First-principles data

When gamma-Ga is calculated with r²SCAN, the mean Bader basin volume (Ga) is 18.3 Å³.
When AuNi2Ba2 (Immm) is calculated with r²SCAN, the shear modulus is 13.4 GPa, the Young's modulus is 34.8 GPa, the Poisson ratio is 0.30, the density is 8.00 g/cm³, the hydrostatic bulk modulus is 19.3 GPa and the universal anisotropy index is 4.7.